Calculated properties

Compound  Symmetry  System  Method  Average outward displacement of the defect's nearest neighbors [Å]  Largest host-atom relaxation distance [Å]
ZrTi3C2S2  P3m1  neutral C vacancy (next to 6 Ti), 32-atom cell  r2SCAN meta-GGA  0.102  0.102
orthorhombic VW3N4  Pmm2, No. 25  Va_W[0] (site 2 of 3), 32-atom supercell  r2SCAN meta-GGA  0.065  0.097
monoclinic Cs2AcLaS4  P2/m, No. 10  v_Ac[0], 32-atom supercell  r2SCAN meta-GGA  0.164  0.179
orthorhombic Ga3AlN4  Fmm2, No. 42  Al_Ga[0] (site 1 of 3), 32-atom supercell  HSE06 hybrid DFT  -0.049  0.051
monoclinic Hf6N5  C2/m, No. 12  v_N[0] (site 2 of 3), 33-atom supercell  r2SCAN meta-GGA  0.009  0.056
orthorhombic La2AlSi  Pmc21, No. 26  Al_La[0] (7-fold site), 32-atom supercell  r2SCAN meta-GGA  0.061  0.274
tetragonal Pt5AlSi  P4/mmm, No. 123  Pt_Al[0], 28-atom supercell  r2SCAN meta-GGA  0.021  0.101
trigonal SrAu2AgZn2  P-3m1, No. 164  v_Sr[0], 36-atom supercell  r2SCAN meta-GGA  -0.026  0.149
monoclinic Hf3ZrS5Te3  Pm, No. 6  v_Hf[0] (4-fold site), 24-atom supercell  r2SCAN+D3(BJ)  0.070  0.951
tetragonal NaAlSi  P4/nmm, No. 129  v_Na[0], 24-atom supercell  r2SCAN meta-GGA  -0.046  0.112
monoclinic Nb6Mo5Rh  C2/m, No. 12  v_Nb[0] (next to 6 Mo and 2 Rh), 24-atom supercell  r2SCAN meta-GGA  -0.005  0.072
monoclinic Hf2Se3  P21/m, No. 11  v_Se[0] (5-fold site), 30-atom supercell  r2SCAN meta-GGA  -0.034  0.125
orthorhombic BaYAgS2Se  Cmcm, No. 63  v_Ba[0], 36-atom supercell  r2SCAN meta-GGA  0.053  0.153
rhombohedral Y4Zn3Ga  R-3m, No. 166  v_Y[0] (next to 1 Ga and 7 Zn), 32-atom supercell  r2SCAN meta-GGA  0.010  0.168
trigonal In5AlN5As  P3m1, No. 156  Al_In[0] (site 1 of 5), 36-atom supercell  r2SCAN meta-GGA  -0.222  0.231
tetragonal Li3MgAl4  P-4m2, No. 115  Al_Li[0] (next to 8 Al, 2 Li and 2 Mg), 32-atom supercell  r2SCAN meta-GGA  -0.004  0.155